First-principles data

Cl4Cs2I2Mn (I4/mmm, no. 139) was studied in hybrid DFT (HSE06), where its formation energy from the elements equals -1.40 eV atom⁻¹.
Within DFT (r2SCAN), Sr4O2(SO4)S (P21) is found to have a V/N of 18.6 Å³ per atom.